DFT results

S (space group C2/c) was studied in TASK, where its hole mass (harmonic mean over directions) equals 0.431 m_e. Within r2SCAN+rVV10+SOC, trigonal LaTlI (space group #164) is found to have a hole mass (harmonic mean over directions) of 0.319 m_e.